Simulation summary

formula  system  method  remark  per-cell infrared absorption intensity for light polarized normal to the surface [km/mol]
amorphous SiO2 surface with 4.1 OH groups per nm²  band of the bend of OH bonded to Si (mixed with the antisymmetric Si-O stretch of O bonded to two Si; the higher in wavenumber of 2 such; one mode per cell) at the reacting site before the step O-H* + O-SiH3* → (O)2SiH2* + H2 (earlier: SiH3(NiPr2) binds at O-H and loses NiPr2 as HNiPr2), A_cell = 1.5 nm²  PBEsol  not checked against measurements; one small patch, and a learned potential made the glass  35
hydroxylated monoclinic HfO2(-111) slab carrying 2.3 bridging and 2.3 terminal OH groups per square nanometer  band of the O-H stretch of hydrogen-bonded OH bonded to two Hf (the 3rd highest in wavenumber of 3 such; one mode per cell) at the reacting site after the step O-H* + TaCl5 → O-TaCl4* + HCl, A_cell = 1.3 nm²  r²SCAN+rVV10  not checked against measurements; the product may have lower forms  25
otherwise H-covered Si(001)-2×1  band of the scissor of GeH2 bonded to two Ge (one mode per cell) at the reacting site after the step Ge2H6(g) → Ge2H5* + H* (at the two atoms of one dimer (bare Si and bare Ge)), 2.4 nm² cell  r²SCAN+rVV10  not checked against measurements; the product may have lower forms  25
amorphous InGaZnO4 surface with 6.9 OH groups per nm²  band of the bend of OH bonded to Ga (the lower in wavenumber of 2 such; one mode per cell) at the reacting site before the step O-H* + O-AlMe2* → (O)2AlMe* + CH4 (earlier: AlMe3 monomer binds at O-H and loses Me as CH4), A_cell = 1.2 nm²  PBEsol  not checked against measurements; one small patch, and a learned potential made the glass  22